Calculated properties

Formula, Symmetry, Theory, Density of states at the Fermi level [per eV per atom]
L12-ordered NiPd₃, -, r2SCAN meta-GGA, 1.29
Tl₃BiSn₂Te₆, C2/m, r²SCAN+rVV10, 0.51
W₂RhPt₂, C2/m, r2SCAN meta-GGA, 0.70
PrPdIn2, I4mm, r2SCAN meta-GGA, 0.44
PtAu₂Zn₈, C2/m, r2SCAN meta-GGA, 0.25
Ta₅As₄, I4/m, r2SCAN meta-GGA, 0.29
Ni₆In₂C, Fm-3m, r2SCAN meta-GGA, 0.76
Ni₃ZnSi₂, P1, r2SCAN meta-GGA, 0.32